DFT results

formula; space group; case; functional; remark; result
LaRh6Ge4; P-6m2; (10-10) facet, terminated by half a layer of La, with 2 Rh beneath; r²SCAN; -; WF 3.1 eV
CdGa4Sb4S; R3m; (01-120) surface, ending in Ga4Sb4 over CdS, from the bulk band edges; HSE06; -; electron affinity χ 4.1 eV
KGeO2(OH); Cmc21; -; r²SCAN; -; average volume per atom 14 A^3/atom
PrNi2Ge2; I4/mmm; (101) surface, ending in half a plane of Pr over Ni; r²SCAN; -; mean tensile surface stress (τ11 + τ22)/2 0.8 N/m
Pu3Co; Cmcm; (021) surface, ending in Pu over PuCo; r²SCAN; -; mean tensile surface stress (τ11 + τ22)/2 0.8 N/m
alpha-aluminum oxide; R-3c; vacancy–Y defect pair (V_Al–Y_Al); PBE0; "Y_Al–v_Al(+2) can rearrange into a lower defect; the host may rearrange around Y_Al–v_Al(+2); Y_Al–v_Al(+1) can rearrange into a lower defect; the host may rearrange around Y_Al–v_Al(+1); Y_Al–v_Al can rearrange into a lower defect"; (2+/+) charge transition level above the VBM 1.12 eV
NiCoCr4S8; F-43m; (310) facet, terminated by half a layer of Cr2S4, with 2 S beneath; r²SCAN; -; "m_loc of the uppermost Cr sites 2.05 μ_B; m_loc of the uppermost Ni sites 1.03 μ_B; m_loc of the uppermost Co sites 1.98 μ_B"
wolframite-type scandium tantalate; -; substitutional Zr impurity at the Sc site; r2SCAN with HSE06 band edges; -; "(+/0) charge transition level above the VBM 5.07 eV; (+/0) charge transition level below the CBM 0.74 eV"
FeCo6Al5; Cmmm; (001) facet, terminated by 3 Al, with 3 Co beneath and, on the other side, terminated by 3 Co, with FeAl2 beneath; r²SCAN; -; "surface energy γ̄ (mean of top and bottom surfaces) 2.62 J/m2; average tensile surface stress (τ11 + τ22)/2 2.8 N/m"
RbZn(HSeO3)2Cl; P2/c; S on Cl's site; r2SCAN with HSE06 band edges; -; "zero-phonon transition energy for electron capture by the q = 0 defect 3.08 eV; reorganisation energy λ for electron capture by a centre of charge 0 0.65 eV; average phonon energy ⟨ħω⟩ for electron trapping at a defect of charge 0 74 meV; classical electron capture barrier for charge state 0 2.27 eV; luminescence band maximum for radiative capture of an electron by the defect with charge 0 2.43 eV; 300 K emission peak width (FWHM) for capture of a CBM electron by the 0 charge state 0.55 eV"
TiSnO3; P2_1/m; O-site vacancy, site 2e at 0.81 0.25 0.33, in the growth that favours it most; r2SCAN+rVV10 with HSE06 band edges; -; defect formation energy at mid-gap 2.01 eV
MnGe(BO3)2; R-3; (01-12) surface, ending in B over O; r2SCAN+U; -; γ_surf 1.0 J/m2
wurtzite BeO; P63mc; (10-10) surface, ending in BeO over BeO, from the bulk band edges; r²SCAN; -; ionization energy 7.6 eV
monoclinic hafnia; -; Lu–F defect pair (Lu_Hf–F_O); HSE06; at or just beyond a band edge in HSE06; "(-/2-) charge transition level above the VBM 5.79 eV; (-/2-) charge transition level below the CBM -0.10 eV"
Mg2CrIr5B2; P4/mbm; (110) facet, terminated by half a layer of Cr, with MgIr2 beneath; r²SCAN; -; m_loc of the uppermost Cr sites 3.50 μ_B
β-silicon nitride; -; substitutional Au impurity at the Si site, in the growth that favours it most; r2SCAN with HSE06 band edges; -; defect formation energy at mid-gap 7.50 eV
Heusler Rh2MnGe; Fm-3m; (111) surface, ending in half a plane of Mn over Rh; r²SCAN; -; WF 3.9 eV
La2BiN; P4/nmm; (101) facet, La-terminated, with N beneath; r2SCAN+rVV10; -; Δz of surface La (positive away from the slab center) -0.39 Å
CaCuP; P6_3/mmc; substitutional Sm impurity at the Ca site; r2SCAN with HSE06 band edges; -; "number of unpaired non-4f electrons (q = +1) 0.00; number of unpaired non-4f electrons (q = 0) 1"
double perovskite Ba2ZnMoO6; -; (100) facet, O-terminated, with 2 Ba beneath and, on the other side, ZnMoO4-terminated, with O beneath; r²SCAN; -; "surface energy γ̄ (mean of top and bottom surfaces) 1.12 J/m2; occupied surface-state energy referenced to the valence band top 0.77 eV; average tensile surface stress (τ11 + τ22)/2 1.9 N/m"
Ga7BN8; Cm; Ga vacancy, site 4b at 0.34 0.24 0.17; HSE06; -; "zero-phonon transition energy for electron capture by the q = +1 defect 1.78 eV; reorganisation energy λ for electron capture by a centre of charge +1 0.96 eV; average phonon energy ⟨ħω⟩ for electron trapping at a defect of charge +1 137 meV; lower bound on the HR factor for electron capture at charge +1 7.0; classical electron capture barrier for charge state +1 0.18 eV"
Ta3O6N; Cm; N vacancy, site 2a at 0.94 0 0.79, in the growth that favours it most; r2SCAN with HSE06 band edges; "further charges may be stable; By its imaginary polar vibration the perfect crystal would distort at 0 K, and these numbers are for the undistorted form"; defect formation energy at mid-gap -1.04 eV
gersdorffite (nickel sulfarsenide); P2_13; -; r²SCAN; -; "nearest-neighbour As–S distance 2.30 Å; nearest-neighbour Ni–S distance 2.35 Å"
huntite-type neodymium gallium borate; -; Ga-site vacancy, in the growth that favours it most; r2SCAN with HSE06 band edges; -; "charge-state +2 formation energy (EF at the VB maximum) 3.40 eV; charge-state +1 formation energy (EF at the VB maximum) 4.94 eV; charge-state -2 formation energy (EF at the VB maximum) 9.62 eV; charge-state -3 formation energy (EF at the VB maximum) 12.19 eV"